## Fe6Co3Pt4Ni3 (Cmmm), Cr substituting for Fe (next to 2 Co, 4 Fe, 2 Ni and 4 Pt), 1 in 12
r2SCAN+rVV10 results
density of states within about 0.4 eV of the Fermi level: 0.617 states/eV per atom
spin polarisation near the Fermi level: -41.56 %
net spin moment of the cell: 55.46 μB
largest spin moment on one atom: 3.228 μB

## FePtSb6 (C2/m), Ni substituting for Pt, 1 in 4
PBEsol+DMFT results
largest lasting moment of a d shell in the paramagnet: 0.087 μB
largest instantaneous moment of a d shell: 1.600 μB

## As1 Bi6 O6 S11 Sb6 (Cmm2)
rVV10 results
remark: doubtful
largest spin moment on one atom: 0.058 μB

## Ni2 Pt1 Zn3 Zr3(10-10) slab (P-62m), 12.0 Å film
SevenNet-0 (machine-learned potential) results
surface energy: 1.67 J/m²

## Hf5 N2 Zr2(0 1 0) slab (C2/m), 6.6 Å film
GGA-PBEsol results
density of states within about 0.2 eV of the Fermi level: 0.857 states/eV per atom

## FeSi-type PtAl, Mg_{Al}, 25% Mg
LDA (VWN) results
density of states within about 0.4 eV of the Fermi level: 0.363 states/eV per atom

## Mg2Cd2Se3Te (R3m), neutral Cd vacancy (next to 4 Se), 32-atom cell
HISS results
remark: doubtful: the moment doesn't fit the electron count, so bands are partly filled on this k-mesh
calculated widest gap near the Fermi level: 2.026 eV
calculated gap between filled and empty levels: 0.000 eV
net spin moment of the cell: 1.487 μB
largest spin moment on one atom: 0.310 μB

## Mg1 S4 Zn3 (P3m1), Br_{S} (site 7 of 8), 1 in 24
r²SCAN results
lattice constant a: 3.866 Å
lattice constant c: 25.50 Å
mean distance from the doped site to its 4 nearest neighbours: 2.694 Å
change in volume per atom: 1.568 %